With the study of adsorption in HSE06 (starting from r²SCAN's structures), we obtain for the (100) surface of TaVO5 (Pnma) an adsorption energy of H by HSE06 of -0.48 eV.
Calculations on LaCu₄Ag (F4̄3m) with r²SCAN yield an energy of formation of -0.1 eV per atom.
With r²SCAN+U, we obtain for the (211) surface of nickel nitrate (I4₁/a) a surface energy of 0.2 J/m².
With r²SCAN, we obtain for the (001) surface of AgCuSnTe₃ (P2₁/m) an adsorption energy of OH by r2SCAN of -0.11 eV, an adsorption energy of OOH by r2SCAN of 3.43 eV and an adsorption energy of OH less that of OOH by r2SCAN of -3.55 eV.
With r²SCAN, we obtain for Fe3B4 (Immm) a density of 6.47 g/cm³, an energy above competing phases of 71 meV/atom, a cohesive energy of 5.68 eV/atom and a states at Fermi level of 0.26 per eV per atom.
Calculations on ordered Na₀.₇₅Li₀.₂₅CO₂ (P1̄) with r²SCAN+rVV10 yield an energy of formation of -1.7 eV per atom.
Calculations on Sc₆WN₈ (Fmm2) with r²SCAN yield a net moment of 0.0 μB per atom.
Calculations on Ti₄Co₇Si₄ (C2/c) with r²SCAN yield a net moment of 0.3 μB per atom.
Calculations on ordered InGa₀.₅Al₀.₅O₃ (Cm) with HSE06 yield a calculated band gap of 3.9 eV.
With r²SCAN, we obtain for Ni₇Ga (Fm3̄m) a net moment of 0.5 μB per atom.
Calculations on B₇AsO₁₂ (P2₁/c) with HSE06 yield a calculated least direct gap of 6.99 eV.
Calculations on KCa₁₁Sb₆ (P4/nmm) with r²SCAN+rVV10 yield a density of 3.49 g/cm³, an energy above competing phases of 42 meV/atom and a cohesive energy of 3.36 eV/atom.
With r²SCAN, we obtain for ordered NaGa₀.₅Al₀.₅O₂ (I4̄) a hole self-trapping energy of 0.79 eV and a depth of the self-trapped hole's level of 2.06 eV.
Calculations on Ti₄Co₇Ge (P3̄m1) with r²SCAN yield a shear modulus of 60 GPa and a Young's modulus of 161 GPa.
With r²SCAN, we obtain for V₁₅OsB₁₆ (Pmm2) a density of 6.50 g/cm³, an energy above competing phases of 8 meV/atom, a cohesive energy of 6.41 eV/atom and a states at Fermi level of 0.38 per eV per atom.
Calculations on NaLi₂Ba₃Lu₂YO₉ (C222₁) with r²SCAN+rVV10 yield an energy of formation of -3.0 eV per atom.